DFT results

Calculations on one B atom + pristine 1L-MoS2 (1H phase, no substrate) with RPBE-D3(0) on r2SCAN+rVV10 geometries (remark: r2SCAN+rVV10 missed the one such barrier measured; the top may be in a higher spin state; only between two bound sites, not for getting free; the top is a crossing of two spin states, not a saddle; partly strain, at r2SCAN+rVV10's lattice constant) yield a barrier to pass through the sheet from where it lands of 0.84 eV.